Simulation summary

crystal & symmetry & method & remark & result \\
\hline
La2MgIr2Al & Ibam & DFT-r2SCAN & - & average atomic basin volume of lanthanum from Bader analysis 23.1 Å^3; average atomic basin volume of magnesium from Bader analysis 6.0 Å^3; average atomic basin volume of iridium from Bader analysis 35.8 Å^3; average atomic basin volume of aluminum from Bader analysis 8.4 Å^3 \\
Sc$_{5}$PdCu$_{4}$ & P4/mmm, tetragonal & DFT-r2SCAN & - & bare plasma frequency ω$_{pl}$ 4.92 eV; root-mean-square Fermi velocity 5.04 ×10⁵ m/s; resistivity–mean free path product (ρλ) 10.6 ×10⁻¹⁶ Ω m²; min. plasma freq. 4.01 eV; maximum plasma energy ħω_p 5.32 eV; figure of merit ρλ along the optimal transport axis 9.10 ×10⁻¹⁶ Ω m² \\
orthorhombic perovskite yttrium indium oxide & - & DFT-r2SCAN & - & elastic stiffness constant C$_{44}$ 51.0 GPa; elastic stiffness constant C$_{55}$ 65.9 GPa; elastic stiffness constant C$_{66}$ 80.4 GPa \\
Ti$_{3}$Ta$_{3}$Sb$_{2}$ & R32, rhombohedral & DFT-r2SCAN & - & nearest-neighbour bond length d(Ti–Ta) 2.62 Å; nearest-neighbour bond length d(Ti–Sb) 2.90 Å \\
AgBi$_{2}$Se$_{4}$ & C2/m, monoclinic & r2SCAN+rVV10 & - & unscreened plasma energy of the conduction electrons 2.67 eV; minimum principal-axis bare plasma energy ħω_p,min 1.91 eV; lowest volume plasmon energy E$_{p}$ 15.69 eV; solar absorptivity of the opaque material 61 %; luminous transmittance of a 10 nm thick film 38 %; spectral width of the hyperbolic regime 0.00 eV \\
titanium azide trichloride (Ti(N$_{3}$)Cl$_{3}$) & P$\bar{1}$, triclinic & r2SCAN+rVV10 shifted to the HSE06 gap & - & zero-frequency electronic refractive index 2.06; high-frequency dielectric constant ε$_{∞}$ 4.26; index of refraction at 589 nm 2.18; zero-frequency electronic birefringence Δn(0) 0.419; birefringence value (Δn) at λ = 589 nm 0.478; Abbe coefficient 12 \\
La$_{2}$Ni$_{5}$Ga$_{4}$ & Fmmm, orthorhombic & DFT-r2SCAN & - & elastic stiffness constant C$_{44}$ 45.1 GPa; elastic stiffness constant C$_{55}$ 69.1 GPa; elastic stiffness constant C$_{66}$ 24.1 GPa \\
Cs2TiW3O12 & R-3m & r2SCAN + spin-orbit coupling & - & spin splitting of the valence band 0.00 meV; spin-splitting parameter α of the valence band 0.00 eV Å; spin splitting of the conduction band 0.00 meV; k-linear conduction-band spin-splitting coefficient 0.00 eV Å \\
TaNb$_{3}$C$_{4}$ & Cmmm, orthorhombic & DFT-r2SCAN & - & shear modulus 219 GPa; Young's modulus 536 GPa; Poisson's ratio 0.22; mass per unit volume 9.39 g/cm^3; inverse volume compressibility 319 GPa; universal anisotropy index (5G_V/G$_{R}$ + K$_{V}$/K$_{R}$ − 6) 0.21 \\
Sc$_{4}$Pt$_{2}$Ag & R$\bar{3}$m, rhombohedral & DFT-r2SCAN & - & interband imaginary permittivity ε″ at 3 eV 7.1; interband imaginary permittivity ε″ at 5 eV 7.7 \\
Ba8Cu3In4N5 & Immm & DFT-HSE06 & - & computed E$_{g}$^SOC 0.00 eV \\
Na$_{2}$LiAlAs$_{2}$ & Cmce, orthorhombic & DFT-r2SCAN & - & effective mass of electrons along the crystallographic c axis 0.29 m0; effective electron mass in the a direction 0.38 m0; electron effective mass along [010] 1.1 m0 \\
Ru$_{2}$CuZn$_{9}$ & P4/mmm, tetragonal & DFT-r2SCAN & - & nearest-neighbour bond length d(Cu–Zn) 2.63 Å; nearest-neighbour bond length d(Ru–Zn) 2.63 Å; nearest-neighbour Zn–Zn distance 2.63 Å \\
Ca$_{2}$Ag$_{3}$Al$_{2}$ & C2/m, monoclinic & DFT-r2SCAN & - & mean atomic volume 22.0 Å³ per atom \\
NiRhS4 & P21/c & DFT-r2SCAN & - & bare plasma frequency ω$_{pl}$ 1.86 eV; root-mean-square Fermi velocity 2.12 ×10⁵ m/s; resistivity–mean free path product (ρλ) 32.9 ×10⁻¹⁶ Ω m²; min. plasma freq. 1.60 eV; maximum plasma energy ħω_p 2.02 eV; figure of merit ρλ along the optimal transport axis 28.4 ×10⁻¹⁶ Ω m² \\
Cs$_{2}$PdBr$_{2}$Cl$_{2}$ & Cmmm, orthorhombic & r2SCAN+rVV10 & - & ΔE(VB1–VB2) 0.09 eV \\
Hf$_{3}$Zn$_{3}$C & Fd$\bar{3}$m, cubic & DFT-r2SCAN & - & bare plasma frequency ω$_{pl}$ 1.92 eV; root-mean-square Fermi velocity 1.93 ×10⁵ m/s; resistivity–mean free path product (ρλ) 28.9 ×10⁻¹⁶ Ω m² \\
SmAuIn & P$\bar{6}$2m, hexagonal & DFT-r2SCAN & - & nearest-neighbour bond length d(Au–In) 2.84 Å; nearest-neighbour bond length d(Sm–Au) 3.11 Å \\
Ca2PbGeCl8 & P2/m & r2SCAN+rVV10 shifted to the HSE06 gap & - & zero-frequency electronic refractive index 1.90; high-frequency dielectric constant ε$_{∞}$ 3.63; index of refraction at 589 nm 1.96; zero-frequency electronic birefringence Δn(0) 0.047; birefringence value (Δn) at λ = 589 nm 0.050; Abbe coefficient 23 \\
platinum trifluoride (PtF$_{3}$) & R$\bar{3}$, rhombohedral & DFT-r2SCAN & - & elastic stiffness constant C$_{11}$ 59.9 GPa; elastic stiffness constant C$_{12}$ 23.5 GPa; elastic stiffness constant C$_{13}$ 40.0 GPa; elastic stiffness constant C$_{33}$ 69.9 GPa; elastic stiffness constant C$_{44}$ 32.4 GPa; elastic stiffness constant C$_{14}$ -14.3 GPa \\
Cs$_{3}$LaSm$_{2}$Te$_{6}$ & C2/m, monoclinic & r2SCAN+rVV10 & 4f levels left out & computed direct band gap 2.08 eV; computed E$_{g}$^SOC 1.36 eV; computed SOC-corrected minimum direct gap 1.96 eV \\
C6H9FO4 & P212121 & r2SCAN+rVV10 & - & effective mass of electrons along the crystallographic c axis 8.2 m0; effective electron mass in the a direction 9.9 m0; electron effective mass along [010] 21 m0 \\
Sr$_{2}$LaFe$_{3}$O$_{9}$ & P$\bar{3}$m1, trigonal & r2SCAN+U & - & magnitude of C$_{Q}$(La) 20.7 MHz; position of the highest-frequency peak in the lanthanum NQR spectrum 4.44 MHz \\
Zr$_{5}$FePt$_{2}$ & Pbam, orthorhombic & DFT-r2SCAN & - & resistivity–mean free path product along the worst axis 22.0 ×10⁻¹⁶ Ω m² \\
K$_{2}$Bi$_{2}$PaS$_{6}$ & C2/m, monoclinic & r2SCAN+rVV10 shifted to the HSE06 gap & - & zero-frequency electronic refractive index 2.39; high-frequency dielectric constant ε$_{∞}$ 5.69; index of refraction at 589 nm 2.55; zero-frequency electronic birefringence Δn(0) 0.260; birefringence value (Δn) at λ = 589 nm 0.368; E$_{onset}$ (direct absorption, α = 1/μm) 2.24 eV \\
C$_{30}$H$_{24}$N$_{4}$ & P$\bar{1}$, triclinic & r2SCAN+rVV10 & - & average QTAIM charge of C 0.13 e; average QTAIM charge of H 0.06 e; average QTAIM charge of N -1.32 e \\
SrEu2V2O8 & R-3m & DFT-r2SCAN & - & conduction-band effective mass parallel to the ab plane 2.6 m0; effective mass of electrons along the crystallographic c axis 2.0 m0 \\
Rb$_{2}$PaNp$_{2}$S$_{6}$ & C2/m, monoclinic & r2SCAN+rVV10 & - & nearest-neighbour bond length d(Pa–S) 2.74 Å; nearest-neighbour bond length d(Np–S) 2.81 Å; nearest-neighbour bond length d(Rb–S) 3.35 Å \\
ScVZn4 & F-43m & DFT-r2SCAN & - & nearest-neighbour Zn–Zn distance 2.52 Å; nearest-neighbour bond length d(Sc–Zn) 2.97 Å; nearest-neighbour bond length d(V–Zn) 2.97 Å \\
Ca10(AsO4)6S & P-3 & DFT-r2SCAN & - & elastic stiffness constant C$_{11}$ 129 GPa; elastic stiffness constant C$_{12}$ 54.3 GPa; elastic stiffness constant C$_{13}$ 57.9 GPa; elastic stiffness constant C$_{33}$ 156 GPa; elastic stiffness constant C$_{44}$ 39.8 GPa; elastic stiffness constant C$_{14}$ -0.9 GPa \\
Ti$_{5}$Cu & P$\bar{6}$2m, hexagonal & DFT-r2SCAN & - & total magnetic moment per atom 0.21 Bohr magnetons per atom \\
Ca$_{2}$Zn$_{3}$Ga$_{4}$Sn & P$\bar{4}$m2, tetragonal & DFT-r2SCAN & - & mean atomic volume 20.0 Å³ per atom \\